DFT results

Crystal; Space group; Functional; Result
C3H6PN; P21/m; r2SCAN+D4; "calculated density 1.10 g/cm³; ΔE vs. competing phases 220 meV/atom"
Lu3RhO6; P21/c; r2SCAN+rVV10; "calculated density 10.09 g/cm³; ΔE vs. competing phases 88 meV/atom; E_coh 6.78 eV/atom"
monoclinic AgCd2InSe4; Pc; r2SCAN+rVV10; "calculated density 5.66 g/cm³; ΔE vs. competing phases 4 meV/atom; E_coh 3.02 eV/atom"
cubic Ni6Cd2B; Fm-3m; DFT-PBE; "calculated density 8.88 g/cm³; ΔE vs. competing phases 49 meV/atom; E_coh 4.11 eV/atom; density of states at the Fermi energy 0.81 per eV per atom"
monoclinic NaVSiO5; C2/c; DFT-r2SCAN; "calculated density 3.56 g/cm³; ΔE vs. competing phases 112 meV/atom; E_coh 5.66 eV/atom"
trigonal BaCu3AsS; P3m1; DFT-r2SCAN; "calculated density 5.08 g/cm³; ΔE vs. competing phases 150 meV/atom; E_coh 3.92 eV/atom"
orthorhombic TcOF2; Cmc2_1; r2SCAN+rVV10; "calculated density 5.23 g/cm³; ΔE vs. competing phases 51 meV/atom; E_coh 4.90 eV/atom"
monoclinic Ta2Ni2BP; P2_1/m; DFT-PBE; "calculated density 11.97 g/cm³; ΔE vs. competing phases 14 meV/atom; E_coh 6.61 eV/atom; density of states at the Fermi energy 0.48 per eV per atom"
orthorhombic NaTcO3; Pnma; DFT-PBEsol; "calculated density 5.10 g/cm³; density of states at the Fermi energy 0.33 per eV per atom"
Sc3Cu2Hg4; P-6; DFT-r2SCAN; "calculated density 10.32 g/cm³; E_coh 2.75 eV/atom; density of states at the Fermi energy 0.54 per eV per atom"
orthorhombic HgVCl3; Cmcm; r2SCAN+U+rVV10; "calculated density 4.57 g/cm³; ΔE vs. competing phases 162 meV/atom"
tetragonal HfClF3; I4mm; DFT-r2SCAN; calculated density 4.71 g/cm³
UAsN; P4/nmm; DFT-PBEsol; "calculated density 10.45 g/cm³; density of states at the Fermi energy 1.34 per eV per atom"
triclinic cobalt hexafluorozirconate; P-1; r2SCAN+U; "calculated density 3.67 g/cm³; ΔE vs. competing phases 20 meV/atom"
rhombohedral Sr10Mn7Re8O44; R-3; r2SCAN+U; "calculated density 6.15 g/cm³; ΔE vs. competing phases 34 meV/atom; density of states at the Fermi energy 0.12 per eV per atom"
Hf4Sb2H; I4mm; DFT-r2SCAN; "calculated density 12.02 g/cm³; ΔE vs. competing phases 29 meV/atom; E_coh 5.20 eV/atom; density of states at the Fermi energy 0.31 per eV per atom"